First-principles data

[HISS] rhombohedral CaLaPS (R3m): atomic volume = 25.9 Å³/atom
[AM05] orthorhombic AgCu₃Ru₂ (Amm2), at 1.5 GPa: near-Fermi-level density of states (DOS, window half-width ≈ 0.2 eV) = 1.220 states/eV per atom